{"compound": "Ge1 Sb2 Se1 Te3", "system": "nanosheet, +1% in-plane biaxial strain", "method": "DFT (PBEsol)", "remark": "doubtful", "electron affinity (EA) [eV]": 4.1}
{"compound": "GeSe", "system": "sheet, -1.5% biaxial strain in its plane", "method": "DFT (r2SCAN)", "electron affinity (EA) [eV]": 3.3}
{"compound": "GaS (gallium monosulfide)", "system": "nanosheet, +1.2% in-plane biaxial strain", "method": "HSEsol", "electron affinity (EA) [eV]": 3.8}
{"compound": "Mg2Cd2I5Cl3", "system": "sheet, +1% biaxial strain in its plane", "method": "DFT-LDA", "electron affinity (EA) [eV]": 4.0}
{"compound": "Pt2 S2 Se4 Ti1", "system": "nanosheet, uniaxial strain εxx = +1%, x ∥ shortest lattice vector", "method": "DFT-LDA", "remark": "doubtful", "electron affinity (EA) [eV]": 5.2}
{"compound": "GeS", "system": "sheet", "method": "HSE06@PBE", "electron affinity (EA) [eV]": 3.0}
{"compound": "TiSe2 (titanium(IV) selenide)", "system": "nanosheet, in the unit cell of TiS2", "method": "PBE+rVV10L", "electron affinity (EA) [eV]": 5.5}
{"compound": "HfZrSiGeTe8", "system": "sheet, -1% uniaxial strain along a shortest lattice vector", "method": "optB88-vdW", "electron affinity (EA) [eV]": 3.4}
{"compound": "YBiTa2O4S4", "system": "sheet", "method": "WC", "remark": "doubtful", "electron affinity (EA) [eV]": 3.3}
{"compound": "Ga2SeS", "system": "sheet", "method": "PBEsol+D3(BJ)", "remark": "doubtful", "electron affinity (EA) [eV]": 3.8}
{"compound": "ZrS2 (zirconium disulphide)", "system": "nanosheet, uniaxial strain εxx = +0.75%, x ∥ shortest lattice vector", "method": "DFT (PBE)", "electron affinity (EA) [eV]": 5.3}
{"compound": "InGaSe2", "system": "sheet", "method": "DFT-LDA", "remark": "doubtful", "electron affinity (EA) [eV]": 4.6}
{"compound": "PdSeO3 (palladium(II) selenite)", "system": "nanosheet", "method": "DFT (r2SCAN)", "electron affinity (EA) [eV]": 4.1}
{"compound": "WSe2 (tungsten(IV) selenide)", "system": "nanosheet", "method": "DFT (PBEsol)", "electron affinity (EA) [eV]": 3.5}
{"compound": "ordered In0.5Ga0.5Te", "system": "nanosheet", "method": "PBE0@PBE", "remark": "doubtful", "electron affinity (EA) [eV]": 3.5}
{"compound": "ordered Mo0.5W0.5Te2", "system": "nanosheet", "method": "DFT (r2SCAN)", "electron affinity (EA) [eV]": 3.6}